AsMnNb (P-62m, hexagonal) by HSE06 (remark: not the ground state) => net magnetic moment μ 1.24 μB/atom
InPu2Rh2 (P4/mbm, tetragonal), under +4.5% shear between [110] and [001] by GGA-PBEsol => net magnetic moment μ 1.96 μB/atom
Cd2FeHgTe4 (Pmm2), +0.75% uniaxial strain along [010] by HISS => net magnetic moment μ 0.00 μB/atom
O4TiV (Pmc21, orthorhombic), biaxial ε∥ = +1.5%, (001) plane by BLYP => net magnetic moment μ 0.17 μB/atom
AgNiPt4 (P4/mmm, tetragonal), opposite spins on successive (100) layers by r²SCAN => net magnetic moment μ 0.00 μB/atom
VAu4 (C2/m) by PBEsol+SOC => net magnetic moment μ 0.00 μB/atom; vs lab value: VAu4 (phase not stated): saturation moment per atom = 0.166 μB (4.2 K, at 44 kOe, ordered by annealing under compression)
Co7Cu2Y3 (R-3m, rhombohedral), cell parameters taken from Y3Co7Pt2 by GGA-PBEsol => net magnetic moment μ 0.62 μB/atom
Cr2NbO8Ti (C222, orthorhombic), under 4.5 GPa pressure by r²SCAN => net magnetic moment μ 0.42 μB/atom
IrMn7 (Fm-3m, cubic) by optB88-vdW => net magnetic moment μ 0.24 μB/atom
Hf2Co6B (Fm-3m) by SCAN => net magnetic moment μ 0.32 μB/atom
Ag2BaMnS4 (I222, orthorhombic) by r²SCAN => net magnetic moment μ 0.40 μB/atom
Hf2Se4Te2V (C2/m, monoclinic), under 3 GPa pressure by HSE06+D3(BJ) => net magnetic moment μ 0.20 μB/atom
CrCuGa2Ir2Ti2 (P-4m2, tetragonal), ε_[100] = +0.5%, uniaxial by r²SCAN => net magnetic moment μ 0.22 μB/atom
CrPbRh2 (I4/mmm, tetragonal), cell parameters taken from CrRh2Sn by GGA-PBEsol => net magnetic moment μ 0.00 μB/atom
Bi2FeO6Sr (R3, rhombohedral), ε_[0001] = +1%, uniaxial by GGA-PBEsol => net magnetic moment μ 0.40 μB/atom
Fe2In3 (P-3m1, trigonal), biaxial ε∥ = -1%, (0001) plane by r²SCAN => net magnetic moment μ 0.96 μB/atom
Au2NiPd3 (P4/mmm, tetragonal), opposite spins on successive (110) layers by BLYP => net magnetic moment μ 0.00 μB/atom
ErV2 (P6/mmm, hexagonal) by r²SCAN => net magnetic moment μ 0.99 μB/atom
MgMn2NbO6 (P1) by PBEsol+U => net magnetic moment μ 0.10 μB/atom
BiFeO3 (R3c, rhombohedral) by AM05 (remark: not the ground state) => net magnetic moment μ 0.66 μB/atom; vs lab value: BiFeO3 (perovskite): saturation moment per atom = 0.01 μB (in a saturating field, 5 K, weak ferromagnetism of canted antiferromagnet, epitaxial film, SQUID magnetometry)
As2MoNi9 (P4/mmm, tetragonal), cell parameters taken from MoNi9Sb2 by GGA-PBEsol => net magnetic moment μ 0.09 μB/atom
ScMnPb (P4/nmm), on the lattice of ScMnGe by GGA-PBEsol => net magnetic moment μ 0.69 μB/atom
CoPt4 (I4/mmm, tetragonal), (001) in-plane biaxial strain of +1.6%, no out-of-plane cell relaxation by GGA-PBEsol => net magnetic moment μ 0.58 μB/atom
Co5Mn3Pd2 (P3m1, trigonal) by GGA-PBEsol => net magnetic moment μ 0.55 μB/atom